Calculated properties

crystal; system; theory; remark; result
(101) face of alpha-cristobalite SiO2 carrying 4.9 hydroxyls per square nanometre as single silanols; "C atom (in a molecule with no bond to the surface; bonded to 2 H, O and C; one of 3 alike) of intact adsorbed B(OEt)3, surface concentration Γ = 0.61 nm⁻²"; r2SCAN ΔSCF on r2SCAN+rVV10 geometries; not checked against measurements; "core-level C 1s binding-energy shift (relative to C bonded to 2 H, O and C in gaseous B(OEt)3) 0.44 eV; initial-state part of the C 1s shift (relative to C bonded to 2 H, O and C in gaseous B(OEt)3) 1.14 eV; final-state (screening) part of the C 1s shift (relative to C bonded to 2 H, O and C in gaseous B(OEt)3) -0.70 eV"
HfO2(-111) (monoclinic, fluorinated, F coverage 18.3 nm⁻²); "C atom (bonded to 3 H and C; one of 2 alike) of intact adsorbed acetylacetone (enol), surface concentration Γ = 0.76 nm⁻²"; r2SCAN ΔSCF on r2SCAN+rVV10 geometries; "not checked against measurements; the surface is metastable, as it has a lower form; a bond of the surface opens"; "ΔBE(C 1s) relative to the C bonded to 3 H and C in gaseous acacH, average of 2 such atoms 1.29 eV; initial-state part of the C 1s shift (relative to C bonded to 3 H and C in gaseous Hacac, a mean over 2 such atoms) 2.22 eV; final-state (screening) part of the C 1s shift (relative to C bonded to 3 H and C in gaseous Hacac, a mean over 2 such atoms) -0.93 eV"